BiFeInTe$_{4}$ in Pc, no. 7
functional: r2SCAN+rVV10
calculated smallest valence-to-conduction band separation at the same k-point: 0.24 eV

Ba$_{3}$GaTiN$_{4}$ in C2/c, no. 15
functional: r²SCAN
cell volume per atom: 20.1 Å³ per atom

Hg$_{2}$MnF$_{6}$ in P2/c, no. 13
functional: r2SCAN+U+rVV10
calculated smallest valence-to-conduction band separation at the same k-point: 0.90 eV

Co2N in Pnnm
functional: r²SCAN
site magnetic moment (max.): 1.10 Bohr magnetons
saturation magnetization: 0.00 T
magnitude of the spin polarisation P at the Fermi energy: 0.00 %
energy change from FM to the most stable non-FM ordering: -28 meV per magnetic atom

SrMo$_{2}$O$_{7}$ in P2$_{1}$/c, no. 14
functional: r²SCAN
cell volume per atom: 15.8 Å³ per atom

CoSb2Te5 in C2/m
functional: r2SCAN+rVV10
heat of formation: -0.04 eV/atom

Cs$_{2}$ZnSb$_{2}$Te$_{5}$ in P2$_{1}$/m, no. 11
functional: HSEsol
cell volume per atom: 37.0 Å³ per atom

NbFe$_{2}$ in P6$_{2}$22, no. 180, double counting: fixed, bands: r2scan, kelvin: 600
functional: r2SCAN+DMFT at 600 K with a fixed double counting, paramagnetic
calculated paramagnetic-phase band gap from dynamical mean-field theory: 0.0 eV
maximum single-axis long-lived local moment of the paramagnetic phase from DMFT: 1.06 Bohr magnetons
largest instantaneous local magnetic moment along one axis from DMFT: 2.04 Bohr magnetons

TcO$_{3}$ in Pnma, no. 62
functional: r²SCAN
calculated E$_{gap}$: 0.06 eV

S4O12 in P-421c
functional: G₀W₀@r2SCAN
calculated lowest direct G₀W₀ quasiparticle gap including SOC: 9.70 eV
calculated difference between the direct and fundamental band gaps (G0W0+SOC): 0.00 eV

Cs$_{2}$HgP in R-3m, no. 166
functional: r2SCAN+rVV10
net magnetization: 0.00 μB per atom

BaCoInO4 in Pc
functional: r2SCAN+U
density: 6.27 g/cc
decomposition energy (negative if stable): 61 meV atom⁻¹